Computed values

According to r2SCAN+rVV10, a sheet of CdFeBr4 [C2/m] (2 layers) has a density of states N(E) averaged over approximately E_F ± 0.2 eV of 0.677 states/eV per atom, a spin polarisation near the Fermi level of -100 % and a maximum spin magnetic moment on a single atom of 3.609 Bohr magnetons.

At the PBE+D3(BJ) level, a neutral missing In atom (v_In) (site 1 of 3) in trigonal In3GaTe2Se2 [P3m1, trigonal] (32-atom cell, from the pure elements) shows a defect formation energy of 2.33 eV.

According to PBEsol, rhombohedral Ag3Zn2 [R-3m, rhombohedral] has a density of states N(E) averaged over approximately E_F ± 0.4 eV of 0.279 states/eV per atom.

At the PBEsol level, Ag2Cu3Se4 [P-43m] shows a unit-cell edge length a of 5.740 angstrom.

According to PBE, a Na-for-Ca substitution (Na_Ca) in C15 CaPt2 (1 in 8) has a unit-cell edge length a of 7.697 angstrom, an average of the 16 shortest interatomic distances from the doping site of 3.215 angstrom and a lattice volume change on a per-atom basis of -0.503 %.

According to PBE, hcp Cd(0001) surface (15.9 Å film) (remark: doubtful: the k-mesh, or the interpolation on it, may be too coarse) has a density of states N(E) averaged over approximately E_F ± 0.2 eV of 0.324 states/eV per atom.

According to LDA, rhombohedral Cu2IrOsO6 [R-3, rhombohedral] has a density of states N(E) averaged over approximately E_F ± 0.4 eV of 0.674 states/eV per atom.

According to PBE0@PBE, a 2D form of monoclinic NbS2Cl2 [C2/m, monoclinic] (1 layer) has a calculated direct gap E_g,dir of 3.279 eV.

According to PBE, the (110) surface of Fe2CoPd [P4/mmm] (5.8 Å film) has a density of states N(E) averaged over approximately E_F ± 0.2 eV of 0.701 states/eV per atom, a spin polarisation near the Fermi level of -60.47 % and a maximum spin magnetic moment on a single atom of 3.007 Bohr magnetons.

According to PBEsol, monoclinic ZnCd [C2/m, monoclinic] has a V/N of 18.0 Å³ per atom.

According to LAK, cubic Si7C [P-43m, cubic] has a density of states N(E) averaged over approximately E_F ± 0.4 eV of 0.024 states/eV per atom.

At the PBEsol level, rhombohedral Bi15Sb [R3m, rhombohedral] (remark: doubtful) shows a density of states N(E) averaged over approximately E_F ± 0.4 eV of 0.223 states/eV per atom.